Al4SbPAs2 [Pm], neutral As-on-P antisite, 32-atom cell, from the pure elements by GGA-PBE => E_f 0.2 eV
copper(II) oxide (101) surface [P42/mmc], 10.2 Å film by PET-OMat-S (machine-learned potential) => surface energy σ 0.7 J m-2